First-principles data

At the Boltzmann equation in r²SCAN level, CaFe2O4-type BaLa$_{2}$O$_{4}$ shows a ratio of coherence conductivity κ$_{c}$ to total lattice thermal conductivity κ$_{L}$ at 300 K (BTE with the r2SCAN functional) of 24.39 %, a ratio of maximum to minimum directional lattice thermal conductivity at 300 K from the Boltzmann transport equation with the r2SCAN functional of 2.03, a worst-direction phonon thermal conductivity k$_{ph}$ at 300 K (Boltzmann transport, r2SCAN) of 1.34 W m⁻¹ K⁻¹, a r2SCAN BTE mode-averaged phonon linewidth normalized by frequency at 300 K of 5.25 % and an orientationally averaged κ$_{lat}$ at 300 K from r2SCAN of 1.86 W m⁻¹ K⁻¹.